Crystal & Symmetry & Theory & Remark & Energy relative to the composition-weighted average of Mg$_2$Pt$_3$Si and Cd$_2$Pt$_3$Si in their R$\bar{3}$m forms [meV atom⁻¹] \\
\hline
Cd3 Mg1 Pt6 Si2 & R3m & N12 & doubtful: it includes the strain energy of another functional's geometry & -4.154 \\